First-principles data

α-cristobalite SiO2(101) slab with single (Q3) silanols at a coverage of 4.9 nm⁻², Hf atom (in C3H11HfO3Si; bonded to 3 O, and to 2 O of the surface) of the adsorbed product of the step Hf-O-H* + SiMe3(NMe2) → Hf-O-SiMe3* + HNMe2 (earlier: HfCl4 binds at O-H and loses Cl as HCl, then H2O replaces the grafted group's Cl with OH, releasing HCl (three times)), at a coverage of 0.61/nm²
functional: r²SCAN on r²SCAN+rVV10 geometries
remark: the product may have lower forms
Bader charge of Hf (ground state): 2.62 e
Bader charge of Hf (with the core hole, counting its charge): 2.79 e
adsorbate's gain of Bader electrons with the core hole (which overstates the charge transfer): 0.29

HfZrO4 (hafnium zirconate) (Pc), complex formed by a N-for-O substitution and a W-for-Hf substitution, polar orthorhombic phase, alternating Hf/Zr (001) layers, charge state +1, O site coordinated by 2 Hf (2.04–2.13 Å) and 1 Zr (2.17 Å)
functional: r2SCAN meta-GGA
Bader charge of Hf (one atom 3.0 Å from the defect's centre): 2.64 e
Bader charge of O (mean over 2 atoms 3.1 Å from the defect's centre): -1.31 e
Bader charge of O (one atom 3.2 Å from the defect's centre): -1.32 e
Bader charge of O (one atom 3.4 Å from the defect's centre): -1.34 e
Bader charge of Zr (one atom 3.5 Å from the defect's centre): 2.68 e
Bader charge of O (mean over 2 atoms 3.5 Å from the defect's centre): -1.33 e

fluorinated (-111) face of monoclinic-phase HfO2 carrying 18.3 fluorine atoms per square nanometer, surface Hf atom (bonded to 3 O and 4 F, and to O of the adsorbate; 2.2 Å below the adsorbate-free surface's top heavy atom) beside intact adsorbed Mo(CO)6, at a coverage of 0.76/nm²
functional: r²SCAN on r²SCAN+rVV10 geometries
remark: the surface is metastable, as it has a lower form; a bond of the surface opens
Bader charge of Hf (ground state): 2.72 e

Ti3AlC–monoclinic HfO2–Ti3AlC junction with all three layers (001)-oriented, Hf atom (bonded to 7 O at 2.02 to 2.34 Å; 5.2 Å into the monoclinic HfO2(001) from the electrode's outer plane) in a stack
functional: r2SCAN meta-GGA
remark: one small model of the interface; the stack's own moments are left out
Bader charge of Hf (ground state): 2.72 e

pristine Al(111), Hf atom (bonded to 4 Cl, and to 3 Al of the surface) of intact adsorbed HfCl4, at a coverage of 0.91/nm²
functional: r²SCAN on r²SCAN+rVV10 geometries
Bader charge of Hf (ground state): 1.91 e
Bader charge of Hf (with the core hole, counting its charge): 1.35 e
adsorbate's gain of Bader electrons with the core hole (which overstates the charge transfer): 1.38

Ir(111), with a quarter layer of O in fcc hollows (2×2), Hf atom (in HfI3; bonded to 3 I, and to 2 O and 2 Ir of the surface) of reacted HfI4 (split into HfI3 (on Ir and O) and I (on Ir)), coverage 0.98 per nm²
functional: r²SCAN on r²SCAN+rVV10 geometries
remark: other products may be lower
Bader charge of Hf (ground state): 2.18 e
Bader charge of Hf (with the core hole, counting its charge): 2.02 e
adsorbate's gain of Bader electrons with the core hole (which overstates the charge transfer): 0.98

NiAl (nickel monoaluminide) (Pm-3m), Hf diffusion via vacancies, on the Al sublattice, in a pair with one Al vacancy
functional: r2SCAN meta-GGA
Bader charge of Hf (in the lowest state): 1.55 e
magnetic moment of Hf (in the lowest state): 0.0 μB
relaxation volume (in the lowest state): 1.3 Å³
shortest Hf-Ni distance (in the lowest state): 2.51 Å
shortest Hf-Al distance (in the lowest state): 2.88 Å

monoclinic HfO2(010) between Mo(110) electrodes, Hf atom (bonded to 5 O at 2.05 to 2.30 Å and 2 Mo at 3.13 to 3.42 Å; 2.8 Å into the monoclinic HfO2(010) from the electrode's outer plane) in a stack
functional: r2SCAN meta-GGA
remark: one small model of the interface
Bader charge of Hf (ground state): 2.30 e
gain of electrons on the atom with a core hole (in the bands within about 1 eV of the Fermi level): 0.50

bare, unpassivated (110) RuAl, Hf atom (in C11H22HfN3; bonded to 3 N and C, and to Ru and Al of the surface) of reacted HfCp(NMe2)3 (split into C11H22HfN3 (on Al and Ru) and H (on Ru)), at a coverage of 1.00/nm²
functional: r²SCAN on r²SCAN+rVV10 geometries
remark: other products may be lower
Bader charge of Hf (ground state): 2.21 e
Bader charge of Hf (with the core hole, counting its charge): 2.02 e
adsorbate's gain of Bader electrons with the core hole (which overstates the charge transfer): 0.94

hydroxylated bixbyite Y2O3(111) substrate with 3.1 × 10¹⁴ bridging OH groups/cm², Hf atom (in Cl3Hf; bonded to 3 Cl, and to 2 O of the surface) of the adsorbed product of the step O-H* + HfCl4 → O-HfCl3* + HCl, at a coverage of 0.52/nm²
functional: r²SCAN on r²SCAN+rVV10 geometries
remark: the product may have lower forms
Bader charge of Hf (ground state): 2.40 e
Bader charge of Hf (with the core hole, counting its charge): 2.46 e
adsorbate's gain of Bader electrons with the core hole (which overstates the charge transfer): 0.53

Ru(0001), with a quarter layer of O in hcp hollows (2×2), Hf atom (bonded to 4 Cl, and to O of the surface) of intact adsorbed HfCl4, coverage 0.99 per nm²
functional: r²SCAN on r²SCAN+rVV10 geometries
Bader charge of Hf (ground state): 2.33 e
Bader charge of Hf (with the core hole, counting its charge): 2.15 e
adsorbate's gain of Bader electrons with the core hole (which overstates the charge transfer): 0.98

Si3N4(0001) (β phase, NH2: 6.0 nm⁻², NH: 6.0 nm⁻²), Hf atom (in C2H10HfN3; bonded to 3 N, and to 3 N of the surface) of the adsorbed product of the step N-Hf(NH2)(NMe2)2* + NH3 → N-Hf(NH2)2(NMe2)* + HNMe2 (earlier: Hf(NMe2)4 binds at N-H and loses NMe2 as HNMe2, then NH3 replaces the grafted group's NMe2 with NH2, releasing HNMe2), at a coverage of 0.67/nm²
functional: r²SCAN on r²SCAN+rVV10 geometries
remark: the product may have lower forms
Bader charge of Hf (ground state): 2.44 e
Bader charge of Hf (with the core hole, counting its charge): 2.47 e
adsorbate's gain of Bader electrons with the core hole (which overstates the charge transfer): 0.38

amorphous HfO2 sandwiched between two Ru(0001) electrodes, Hf atom (bonded to 6 O at 2.01 to 2.23 Å; 3.1 Å into the amorphous HfO2 from the electrode's outer plane) in a stack
functional: r2SCAN meta-GGA
remark: one small model of the interface; the stack has a lower, rebuilt form
Bader charge of Hf (ground state): 2.70 e
gain of electrons on the atom with a core hole (in the bands within about 1 eV of the Fermi level): 0.20

hydroxylated monoclinic ZrO2(-111) surface (4.5 bridging OH/nm²), Hf atom (in C6H18HfN3; bonded to 3 N, and to 2 O of the surface) of the adsorbed product of the step O-H* + Hf(NMe2)4 → O-Hf(NMe2)3* + HNMe2, at a coverage of 0.75/nm²
functional: r²SCAN on r²SCAN+rVV10 geometries
remark: the product may have lower forms
Bader charge of Hf (ground state): 2.42 e
Bader charge of Hf (with the core hole, counting its charge): 2.46 e
adsorbate's gain of Bader electrons with the core hole (which overstates the charge transfer): 0.38

one Hf atom on suspended single-layer h-BN with a double vacancy, in its adsorbed configuration
functional: r²SCAN+rVV10
Bader charge of Hf: 1.61 e
Hirshfeld moment of Hf: 1.18 μB
net spin moment: 2 μB
shortest Hf-N distance: 2.01 Å
shortest Hf-B distance: 2.42 Å

InGaZnO4 (indium gallium zinc oxide) (P2/m), complex formed by a Hf-for-In substitution and an O self-interstitial, Ga and Zn ordered in rows, charge -1, on the O site with 1 Zn at 1.98 Å and 3 In at 2.15 to 2.17 Å and the In site with 6 O at 2.15 to 2.21 Å, atom: Hf with 7 O at 2.04 to 2.26 Å, part of the defect
functional: r2SCAN meta-GGA
Bader charge of Hf (ground state): 2.62 e

sandwich of non-crystalline HfO2 between TiN(001) slabs (oxygen content raised by 5.2 atoms per nm²), Hf atom (bonded to 5 O at 2.00 to 2.14 Å and 1 F at 2.06 Å; bonded to the added F; 3.1 Å into the amorphous HfO2 from the electrode's outer plane) at interstitial F (2.5 Å into the amorphous HfO2 from the electrode's outer plane) in a stack
functional: r2SCAN meta-GGA
remark: one small model of the interface; the stack has a lower, rebuilt form; includes a wider rearrangement of the stack; atoms move off their sites
Bader charge of Hf (ground state): 2.72 e
gain of electrons on the atom with a core hole (in the bands within about 1 eV of the Fermi level): 0.12

amorphous Al2O3 with a surface OH density of 7.2 nm⁻², Hf atom (bonded to 4 Br, and to 3 O of the surface) of intact adsorbed HfBr4, at a coverage of 0.90/nm²
functional: r²SCAN on r²SCAN+rVV10 geometries
remark: one small patch, and a learned potential made the glass; the surface is metastable, as it has a lower form; a bond of the surface opens
Bader charge of Hf (ground state): 2.42 e
Bader charge of Hf (with the core hole, counting its charge): 2.35 e
adsorbate's gain of Bader electrons with the core hole (which overstates the charge transfer): 0.31

monoclinic HfO2(010) between W(110) electrodes, Hf atom (bonded to 5 O at 2.01 to 2.20 Å; 2.7 Å into the monoclinic HfO2(010) from the electrode's outer plane) in a stack
functional: r2SCAN meta-GGA
remark: one small model of the interface
Bader charge of Hf (ground state): 2.40 e
gain of electrons on the atom with a core hole (in the bands within about 1 eV of the Fermi level): 0.59